{"compound": "SnGe", "space_group": "R-3m", "system": "+0.75% uniaxial strain along [11-20]", "method": "PBE+rVV10L", "DOS within ~0.2 eV of EF [states/eV per atom]": 0.063}
{"compound": "TiNi2Zn", "space_group": "Fm-3m", "method": "vdW-DF-C09", "DOS within ~0.2 eV of EF [states/eV per atom]": 0.748, "average vF [10⁵ m/s]": 3.581}
{"compound": "HgMn3Te4", "space_group": "P-3m1", "method": "PBE", "DOS within ~0.2 eV of EF [states/eV per atom]": 0.475, "spin polarisation near the Fermi level [%]": 33.09, "maximum local spin moment [μ_B]": 3.579}
{"compound": "tungsten mononitride", "space_group": "P63mc", "method": "PW91", "DOS within ~0.2 eV of EF [states/eV per atom]": 0.697}
{"compound": "NbWS3Se", "space_group": "P3m1", "system": "-2.4% biaxial strain in the (0001) plane, other dimensions held", "method": "GFN1-xTB (tight binding)", "DOS within ~0.2 eV of EF [states/eV per atom]": 0.738, "E(ε) − E(0) [meV/atom]": 11.54, "mean in-plane stress σ∥ (positive = tensile) [GPa]": -4.914}
{"compound": "LiCaCu4", "space_group": "Cmmm", "system": "+1% biaxial strain in the (100) plane", "method": "AM05", "DOS within ~0.2 eV of EF [states/eV per atom]": 0.392, "E(ε) − E(0) [meV/atom]": 0.812, "mean in-plane stress σ∥ (positive = tensile) [GPa]": 0.838}
{"compound": "MoFeIn", "space_group": "I4mm", "method": "PBEsol", "DOS within ~0.2 eV of EF [states/eV per atom]": 0.860, "average vF [10⁵ m/s]": 2.745, "spin polarisation near the Fermi level [%]": 16.61, "maximum local spin moment [μ_B]": 1.201}
{"compound": "Nb5C2N3", "space_group": "R-3m", "system": "+2.4% biaxial strain in the (0001) plane, other dimensions held", "method": "PBEsol", "DOS within ~0.2 eV of EF [states/eV per atom]": 0.456, "E(ε) − E(0) [meV/atom]": 26.18, "mean in-plane stress σ∥ (positive = tensile) [GPa]": 15.75}
{"compound": "B2 AuCd", "space_group": "Pm-3m", "method": "r2SCAN", "DOS within ~0.2 eV of EF [states/eV per atom]": 0.241, "average vF [10⁵ m/s]": 15.94}
{"compound": "FeB-type hafnium monosilicide", "method": "PBE", "DOS within ~0.2 eV of EF [states/eV per atom]": 0.222}
{"compound": "ordered Ta0.5Nb0.5N", "space_group": "P-6m2", "method": "PBE", "remark": "doubtful", "DOS within ~0.2 eV of EF [states/eV per atom]": 0.076}
{"compound": "NiCoSi4", "space_group": "P4/mmm", "method": "WC", "DOS within ~0.2 eV of EF [states/eV per atom]": 0.182}
{"compound": "Co3PdSi4", "space_group": "R3", "system": "at 4 GPa", "method": "LDA", "DOS within ~0.2 eV of EF [states/eV per atom]": 0.412}
{"compound": "CoAl", "space_group": "Cm", "method": "LDA", "DOS within ~0.2 eV of EF [states/eV per atom]": 0.885, "maximum local spin moment [μ_B]": 0.002}
{"compound": "Ge2C", "space_group": "I-4m2", "method": "vdW-DF-cx", "remark": "doubtful", "DOS within ~0.2 eV of EF [states/eV per atom]": 0.031}
{"compound": "Cu3Sn", "space_group": "P-6m2", "method": "PBEsol", "DOS within ~0.2 eV of EF [states/eV per atom]": 0.420}